Computed values

Q: What does DFT (r2SCAN) give for Ca3Cu2Si2 (Immm)?
A: The formation energy per atom is -0.39 eV/atom.

Q: What does DFT (r2SCAN) give for RhPdAl2 (Fm-3m)?
A: The formation energy per atom is -0.97 eV/atom.

Q: What does hybrid DFT (HSE06) give for NaAgSc2O4 (P-3m1)?
A: The formation energy per atom is -2.68 eV/atom.

Q: What does DFT (r2SCAN) give for CaMgF4 (I41/a)?
A: The formation energy per atom is -4.00 eV/atom.

Task: estimate the DFT (r2SCAN) result for Pd2Pt2Te (Cmcm).
Answer: formation energy per atom -0.15 eV/atom

Task: estimate the DFT (r2SCAN) result for MgPt2 (Pnma).
Answer: formation energy per atom -0.70 eV/atom

Task: estimate the DFT (r2SCAN) result for Ca5Pd2 (C2/c).
Answer: formation energy per atom -0.48 eV/atom

Q: What does DFT (r2SCAN) give for RhVO4 (I41md)?
A: The formation energy per atom is -1.83 eV/atom.